Calculated properties

| Crystal | Case | Functional | Remark | Result |
|---|---|---|---|---|
| SnCl2 adsorbed on α-cristobalite SiO2(101) with 4.9 single silanols per nm² | coverage 0.61 per nm², intact | HSE06-D3//r2SCAN+rVV10 | the same calculation in r2SCAN+rVV10 missed its lab check | adsorption energy, defined as E(adsorbate/surface) − E(surface) − E(free adsorbate) -1.15 eV |
| HfCp2Me2 adsorbed on bare TiN(100) | coverage 0.86 per nm², intact | rev-vdW-DF2 | the same calculation in r2SCAN+rVV10 missed its lab check; the program warned about an electronic state | adsorption energy, defined as E(adsorbate/surface) − E(surface) − E(free adsorbate) -0.81 eV |
| EtOH adsorbed on β-Si3N4(0001) with 6.0 NH2 and 6.0 NH per nm² | coverage 0.67 per nm², intact | r2SCAN+rVV10 | not checked against measurements | adsorption energy, defined as E(adsorbate/surface) − E(surface) − E(free adsorbate) -0.57 eV |
| SiH₄ on 1 ML Cl-capped Si(111) (one Cl atop each top Si) | molecular adsorbate, areal density 0.87 nm⁻² | rev-vdW-DF2//r2SCAN+rVV10 | not checked against measurements | adsorption energy, defined as E(adsorbate/surface) − E(surface) − E(free adsorbate) -0.14 eV |
| B₂H₆ on an a-Al₂O₃ surface with an OH density of 7.2 nm⁻² | molecular adsorbate, areal density 0.90 nm⁻² | RPBE-D3//r2SCAN+rVV10 | not checked against measurements; one small patch, and a learned potential made the glass; the surface is metastable, as it has a lower form; at best metastable, as a reacted form is lower in r2SCAN+rVV10 | adsorption energy, defined as E(adsorbate/surface) − E(surface) − E(free adsorbate) -0.47 eV |
| RuO₄/r-TiO₂(110) (clean) | molecular adsorbate, areal density 0.87 nm⁻² | HSE06-D3//r2SCAN+rVV10 | not checked against measurements; depends on the slab's thickness | adsorption energy, defined as E(adsorbate/surface) − E(surface) − E(free adsorbate) -1.03 eV |
| RuOF on I/Ru(0001) at an I precoverage of 5.9 atoms/nm² | supercell area of 1.02 nm² | RPBE//rev-vdW-DF2 | the same calculation in rev-vdW-DF2 missed its lab check on clean surfaces | energy of adsorption (negative = exothermic) -2.69 eV; change in adsorption energy relative to the clean surface (positive = weaker binding) 1.24 eV |
| AlHMe2 adsorbed on hydroxylated monoclinic HfO2(-111), with 2.3 terminal OH and 2.3 bridging OH per nm² | coverage 0.76 per nm², intact | rev-vdW-DF2//r2SCAN+rVV10 | not checked against measurements; counts from the monomer, though the vapour can be largely dimers; a bond of the surface opens | adsorption energy, defined as E(adsorbate/surface) − E(surface) − E(free adsorbate) -2.25 eV |
| CH₃CCH_ads on molybdenum (111) | - | rev-vdW-DF2 | this method missed its lab check | energy of adsorption (negative = exothermic) -3.19 eV; formation energy relative to CH₄(g) and H₂(g) 1.64 eV |